Within DFT-PBE, the Ta$_{W}$ defect (next to 4 Mo and 4 W) in rhombohedral W$_3$Mo$_4$ (space group R3m) (on 1 of 12 sublattice sites) (remark: doubtful: it includes the strain energy of another functional's geometry) is found to have a substitutional energy of -0.48 eV.